Computed values

amorphous BN with sp² bonding, reaction B-N + NH3 → B-NH2 + H-N of one molecule with one B-N bond, at one 1.46 Å bond picked as typical, with the attacked B bonded to 3 N, and the leaving N to 3 B at angles of 106° and 128° to the bond by rev-vdW-DF2 on r2SCAN+rVV10 geometries (remark: barely checked against measurements; the glass is a bond-switching model; other bonds change too; probably about 0.2 eV too low, to judge by coupled cluster on molecules; the highest of 2 saddles) → energy of the transition state with respect to the separated reactants (free molecule and glass) 1.68 eV
the reaction TaCp(CO)4(g) + 5/3 [AlH(CH3)2]3(g) → Al3Ta(s) + 2 Al(CH3)3(g) + CpH(g) + 4 CO(g) + 4 CH4(g) by ωB97M(2) with measured sublimation enthalpies and rev-vdW-DF2's formation energy of the solid (remark: the same calculation in ωB97M-V missed its lab check) → reaction enthalpy ΔH at T = 298 K 1.50 eV
gas-phase ion-pair formation e⁻ + RhCp(thf) → Rh(thf)⁺ + Cp⁻ + e⁻, thf: tetrahydrofuran by B2GP-PLYP-D3(BJ)//ωB97X-D3(BJ) (remark: not checked against measurements) → thermodynamic threshold energy at 0 K 7.51 eV
gas-phase SiH₂Cl₂ oxidative addition at the rhodium center of [Rh(acac)(CO)] affording [Rh(SiH₂Cl)(acac)Cl(CO)], acac: acetylacetonate by PBE0-D3(BJ)//ωB97X-D3(BJ) (remark: the same calculation in ωB97M-V missed its lab check on activation energies) → H(TS) − ΣH(isolated starting reactants) at 298 K for step 2 of 2 on the singlet path -94.5 kJ mol⁻¹
yttrium in place of an tungsten atom in amorphous W₂N, mean over sites by RPBE on r2SCAN geometries (remark: not checked against measurements; a learned potential made the glass; some hops differ from the host atom's; sites were chosen for an easy hop of the host's atom) → impurity–vacancy binding energy with a neighboring V_W (positive values mean attraction) 1.27 eV
isolated Ir adatom on Ru(0001) under 3% biaxial tensile strain by transition-state theory on RPBE with r2SCAN+rVV10's prefactor (remark: not checked against measurements) → jump rate per path along the easiest diffusion direction at 25 °C 22 s⁻¹, jump rate per path along the easiest diffusion direction at 100 °C 3700 s⁻¹, jump rate per path along the easiest diffusion direction at 250 °C 1.3e+06 s⁻¹, jump rate per path along the easiest diffusion direction at 400 °C 3.3e+07 s⁻¹
otherwise H-covered Si(001)-2×1, reaction SiH2Cl2(g) → SiH2Cl* + Cl* (dissociative adsorption) at the two atoms of one dimer (bare Ge and bare Ge), 2.36 nm² cell by RPBE//r2SCAN+rVV10 (remark: not checked against measurements) → energy of adsorption before reaction, with negative values for bound states 0.08 eV, energy of the product relative to the separated reactants -0.86 eV
interstitial Y in amorphous Si₃N₄, charge +2, Fermi level at mid-gap, mean over cells' lowest sites by r2SCAN+rVV10 on r2SCAN geometries (remark: not checked against measurements; a learned potential made the glass; the guest binds to a flaw of the glass in some cells; charge or spin leaves the guest in some cells; an electronic state is unsure; the glass settled further in some cells) → formation energy in the Y-rich limit (bulk Y reference) -0.91 eV, solution energy relative to a free yttrium atom -5.24 eV
dissociation of adsorbed CH₂CHCH into adsorbed CHCHCH and an adsorbed H atom on Si-terminated PtSi(011) (axes b < a < c) by harmonic transition-state theory on r2SCAN+rVV10//rev-vdW-DF2 (remark: the same calculation in rev-vdW-DF2 missed its lab check on barriers; the barrier may be too low, as DFT didn't follow the whole path) → log10 k_fwd (s⁻¹) at 200 °C -3.4, log10 k_fwd (s⁻¹) at 300 °C -0.5, log10 k_fwd (s⁻¹) at 400 °C 1.5, log10 of the backward rate constant in site⁻¹ s⁻¹ at 300 °C and unit coverages 0.9
a-InGaZnO₄ (low density, 4.75 g/cc), H atom (of a hydroxyl; nearest O at 0.972 and 2.32 Å; its O has Zn at 1.91 Å (which has 3 O), Ga at 1.95 Å (4 O)) at interstitial H (charge +1; as a hydroxyl; nearest metals Zn at 2.4 Å, Ga at 2.5 Å, Zn at 2.7 Å, Zn at 3.3 Å and Zn at 3.3 Å) by LAK on r2SCAN geometries (remark: such values missed their lab check, which had only other elements; a learned potential made the glass; includes a lasting rearrangement of the glass) → ²H C_Q 0.280 MHz, EFG asymmetry parameter η 0.07
bare monoclinic ZrO2(-111), etch step *ZrBr + HBr(g) → *ZrBr-Br + H (on 1 O) (HBr splitting its H-Br bond; once the site has reacted with 1 HBr), 1.33 nm² cell by r2SCAN+rVV10 (remark: not checked against measurements; other bonds change too; the product isn't quite the equation's) → E(product) − E(separated reactants) -1.13 eV
SiO₂(101) (α-cristobalite, NH₂ coverage 4.9 nm⁻²), reaction NH2* + BuSH → SBu* + NH3 (BuSH = butanethiol), 1.63 nm² cell, gas at 10 Pa by transition-state theory on r2SCAN+rVV10 (remark: this method missed its lab check on sticking probabilities; a higher saddle may lie on the way; the slab has a lower form; the surface is metastable, as it has a lower form) → base-10 logarithm of the per-site net rate in s⁻¹ at 150 °C, assuming no competing reactions -7.7, base-10 logarithm of the per-site net rate in s⁻¹ at 250 °C, assuming no competing reactions -6.6, base-10 logarithm of the per-site net rate in s⁻¹ at 350 °C, assuming no competing reactions -5.9, base-10 logarithm of the per-site net rate in s⁻¹ at 450 °C, assuming no competing reactions -5.4
free pair of neutral krypton and ruthenium atoms, lowest electronic state found, spin-unrestricted by scalar-relativistic r2SCAN → ⟨S**2⟩ at r = 2.4 Å 6.01, ⟨S**2⟩ at r = 2.6 Å 6.00, ⟨S**2⟩ at r = 2.8 Å 6.00, ⟨S**2⟩ at r = 3 Å 6.00, ⟨S**2⟩ at r = 3.25 Å 6.00
F⁻ + AlF₂⁺ ion-pair channel of gas-phase AlF₃ under electron impact by PBE0-D3(BJ)//ωB97X-D3(BJ) (remark: not checked against measurements) → thermodynamic threshold energy at 0 K 11.94 eV
Ga₂O₃ (amorphous), O atom (bonded to 3 Ga; 2.65 Å from the defect) at interstitial H (charge -1; as a hydroxyl; nearest metals Ga at 2.5 Å, Ga at 2.5 Å, Ga at 2.8 Å, Ga at 3.0 Å and Ga at 3.0 Å) by HSE06 on r2SCAN geometries (remark: such values missed their lab check; a learned potential made the glass; metals trap two of the electrons, and in HSE06 such forms are almost never as stable as charge +1; includes a lasting rearrangement of the glass) → ¹⁷O quadrupole coupling C_Q (eQV_zz/h) 4.75 MHz
layer of surface-bound C₆H₆ on (131)-oriented C54-TiSi₂ with silicon–titanium termination (unit cell with a < b < c), 1.11 nm² cell by r2SCAN+rVV10//rev-vdW-DF2 (remark: not checked against measurements; a forced packing, past saturation) → adsorption energy per adsorbate averaged over the adlayer, 3.6 per square nanometre, negative if bound -0.53 eV
gaseous SO2Br2⁺, doublet, cation of: dibromodioxosulfur by ωB97X-D3(BJ) → energy of zero-point vibrations 0.306 eV, lowest harmonic vibrational wavenumber 166 cm-1, max. harmonic vib. freq. 1553 cm-1
a-InGaO (In:Ga = 1:2), O atom (bonded to 3 In and 1 Ga; 2.86 Å from the defect) at an O vacancy holding one H (charge -1; as H on metal; the missing O was bonded to 2 In and 1 Ga; nearest metals Ga at 1.5 Å, In at 2.0 Å, In at 2.4 Å, Ga at 3.0 Å and Ga at 3.4 Å) by r2SCAN (remark: such values missed their lab check; a learned potential made the glass; metals trap two of the electrons, and in HSE06 such forms are almost never as stable as charge +1) → ¹⁷O quadrupole coupling C_Q (eQV_zz/h) 1.87 MHz, EFG asymmetry parameter η 0.46
gaseous ClO3, name: chlorine trioxide by binary-encounter-Bethe (BEB) theory on Hartree-Fock orbitals with an ωB97M-V threshold (remark: not checked against measurements) → ionization rate constant Kiz for Maxwellian electrons at Te = 2 eV 2.2e-17 m³/s, ionization rate constant Kiz for Maxwellian electrons at Te = 3 eV 3.1e-16 m³/s, ionization rate constant Kiz for Maxwellian electrons at Te = 5 eV 3.2e-15 m³/s, ionization rate constant Kiz for Maxwellian electrons at Te = 10 eV 2.5e-14 m³/s
single Zn adatom on a free-standing pristine 1T-ZrS₂ monolayer, where it lands by r2SCAN+rVV10 (remark: the spin state depends on the k-mesh) → local magnetic moment on the Zn atom from Hirshfeld partitioning 0.03 Bohr magnetons, net spin moment 2 Bohr magnetons
suspended 4-cation-layer-thick TiO₂ membrane cut parallel to the (101) plane of anatase (I41/amd), 2×1 cell, with 2 H2O taken up on each face per 39 Å² cell by PBEsol on r2SCAN+rVV10 geometries (remark: not checked against measurements; sensitive to the arrangement of H) → absolute vacuum-level difference between the two surfaces 0.01 eV
adsorbate-free MgO(100), etch step *OH + *OH → *O + H2O(g) (H2O forming from OH and a neighbouring OH; once the site has reacted with 2 HF), 1.41 nm² cell by r2SCAN+rVV10 → highest occupied eigenvalue of the reacted slab, referenced to the vacuum level, with no gas-phase products present -5.98 eV, vacuum-referenced energy of the slab's lowest unoccupied state after reaction and desorption of any volatile product -2.25 eV, Δμ per cell along the outward normal (final minus initial surface, any gaseous product removed) 0.09 e Å
an N vacancy near the interface of Si3N4 on the polar faces of Al0.25Ga0.75N, 1.2 Å into the amorphous Si3N4 from interface 1, the metal face, (0001), of Al0.25Ga0.75N against Si3N4, total charge +2, reaction: H in the N vacancy → the vacancy + H on a nearby anion by HSE06 (remark: one path at one site in one model; a higher saddle may be missing; more than one step, with one saddle converged; the products have a lower arrangement; not checked against measurements) → backward barrier 2.44 eV
gas-phase reaction Rh(tfac)3 + H2 → RhH(tfac)2 + Htfac, tfac: trifluoroacetylacetonato by transition-state theory on r2SCAN-D4//PBE0-D3(BJ) (remark: not checked against measurements; oxidative addition wasn't searched) → log10 of the rate per molecule in s⁻¹ at a co-reactant partial pressure of 100 Pa and 200 °C -12.5, log10 of the rate per molecule in s⁻¹ at a co-reactant partial pressure of 100 Pa and 300 °C -9.5, log10 of the rate per molecule in s⁻¹ at a co-reactant partial pressure of 100 Pa and 400 °C -7.4